{"formula": "fluorite-type lead fluoride", "case": "(1 1 1) facet, 3.5 Å thick film", "xc": "PW91", "remark": "doubtful: it includes the strain energy of another functional's geometry", "E_surf [J/m²]": 0.30}
{"formula": "Pd3PtTe4", "sg": "#164", "case": "(10-10) facet, 7.2 Å thick film", "xc": "DFT-PBE", "remark": "doubtful: it includes the strain energy of another functional's geometry", "E_surf [J/m²]": 0.35}
{"formula": "Ta3Mo2", "sg": "#69", "case": "(0 1 0) facet, 4.6 Å thick film", "xc": "MACE-MPA-0 (machine-learned potential)", "E_surf [J/m²]": 2.42}
{"formula": "Y2ClF", "sg": "R3m", "case": "(11-20) surface, 7.4 Å film", "xc": "DFT (LDA)", "remark": "doubtful: it includes the strain energy of another functional's geometry", "E_surf [J/m²]": 0.84}
{"formula": "Ag", "sg": "Fm-3m", "case": "(001) surface, 12.4 Å film", "experimental value": "Ag (Fm-3m): mean surface energy = 1.14 J/m² (crystal-vapor)", "xc": "BLYP", "E_surf [J/m²]": 0.61}
{"formula": "PdSe2", "sg": "Pa-3", "case": "(001) surface, 6.2 Å film", "xc": "WC", "remark": "doubtful: it includes the strain energy of another functional's geometry", "E_surf [J/m²]": 0.35}
{"formula": "ordered Mg0.5Hg0.5Se", "sg": "#156", "case": "(11-20) facet, 4.3 Å thick film", "xc": "MACE-MPA-0 (machine-learned potential)", "E_surf [J/m²]": 0.22}
{"formula": "ZrN (zirconium nitride)", "sg": "#194", "case": "(10-10) facet, 5.5 Å thick film", "xc": "PET-OMAD-S (machine-learned potential)", "E_surf [J/m²]": 2.05}